Simulation summary

Rb3LuV2O8 (P-3m1) by r²SCAN+rVV10 -> calculated smallest valence-to-conduction band separation at the same k-point 3.91 eV
Tl5Se2I (I4/mcm, no. 140) by HSE06 hybrid DFT -> calculated smallest valence-to-conduction band separation at the same k-point 1.03 eV
YCu3Se3 (R-3, no. 148) by HSE06 hybrid DFT -> calculated smallest valence-to-conduction band separation at the same k-point 2.06 eV, calculated density 6.09 g/cc, formation energy ΔE_cp relative to the most competing phases -27 meV/atom; vs lab value: YCu3Se3 (trigonal, P-3): band gap = 0.88 eV (thermal gap from conductivity), density = 5.8 g/cm³ (X-ray)
Sr3SnH2 (Cmcm, no. 63) by HSE06 hybrid DFT -> calculated smallest valence-to-conduction band separation at the same k-point 0.57 eV